First-principles data

Compound & Symmetry & Case & Theory & Remark & Result \\
\hline
monoclinic arsenic(III) selenide & P2₁/c & germanium at the selenium position (Ge_Se), occupying the 4e lattice site, which has 2 arsenic nearest neighbours at 2.43 Å on average, with atoms exchanged with the pure elemental phases & HSE06 & not checked against measurements & formation energy at the VBM for charge state +4 0.51 eV \\
M-phase (P21/c) ZrO₂ (1̄11) film with 6 layers of metal ions and vacuum on both sides & - & Zr-site Sc doping in the outermost metal layer, 2 Sc and 1 vacant O site per 44 Å² of film, uncapped & r²SCAN+rVV10 & this method missed its lab check & E_seg relative to the middle of the film (negative means favorable) -0.663 eV per Sc \\
a single Zr adatom on W(100) & - & - & r²SCAN+rVV10 & this method missed its lab check on barriers; the slab's magnetism may be an artefact & lowest hopping diffusion barrier 1.173 eV; second-lowest directional hopping barrier for surface diffusion 1.329 eV \\
amorphous GeS2 & - & reaction Ge-S + NH3 → Ge-NH2 + H-S of one molecule with one Ge-S bond, at one 2.23 Å bond picked as typical, with the attacked Ge bonded to 4 S, and the leaving S to 2 Ge at an angle of 109° to the bond & r²SCAN on r²SCAN+rVV10 geometries & barely checked against measurements; a learned potential made the glass; probably about 0.2 eV too low, to judge by coupled cluster on molecules; a higher saddle may lie on the way & energy of the transition state with respect to the separated reactants (free molecule and glass) 1.17 eV; E_act with respect to the molecule's most favorable state next to the bond 0.85 eV \\
Si_Ga near the SiO₂/GaN heterointerface on the polar faces & - & 3.3 Å from the SiO₂/Ga-face GaN(0001) interface (interface 1), on the GaN side & HSE06 & one site in one model; this method missed its lab check & thermodynamic charge transition level ε(+1/0) referenced to the GaN valence band maximum 2.94 eV \\
3C-SiC & F-43m & Rh on Si's site, 3C polytype, charge 0, spin 1/2, about C3v symmetry, nucleus: C with 3 Si at 1.86 Å and 1 Rh at 2.03 Å, 2.03 Å from the atom with the most spin & r²SCAN on HSE06 geometries & in a test radical the isotropic part was over 25% off the all-electron value & isotropic HFCC for ¹³C 26.7 MHz; anisotropic ¹³C HFC A_aniso (A∥ = A_iso + 2A_aniso) 16.5 MHz \\
low-density amorphous structure of InGaZnO₄ at 4.75 grams per cubic centimetre & - & O atom (bonded to 1 Ga and 2 Zn; to 1 In, 1 Ga and 2 Zn without the defect; 3.29 Å from the defect) at two interstitial H from a split H2 (charge 0; as one H on metal and a hydroxyl; the metals nearest to either H are Zn at 1.6 Å, Ga at 2.5 Å, Zn at 2.5 Å, Ga at 3.2 Å and In at 3.7 Å) & r2SCAN & such values missed their lab check; a learned potential made the glass & ¹⁷O C_Q 3.59 MHz; quadrupole asymmetry parameter η 0.54 \\
hafnium diboride & P6/mmm & vacancy-mediated tantalum diffusion, substitutional on the Hf site, paired with V_Hf & PBEsol on r²SCAN geometries & not checked against measurements; activation energies built on it missed their lab check & barrier to migration parallel to the (001) plane 7.48 eV; Em (3D), upper bound 9.18 eV; E_saddle,max (solute hops) − E_min (solute–vacancy pair) 7.48 eV \\